DFT results

When rock salt BaO is calculated with HSE, the theoretical min. direct gap is 3.27 eV. In the lab, BaO (Fm-3m) shows a smallest direct gap of 3.98 eV (NaCl type, single crystal, 2 K, direct gap at X point). When Na2U2O7 [#12] is calculated with HSE, the theoretical min. direct gap is 3.70 eV and the theoretical band gap with SOC is 3.10 eV.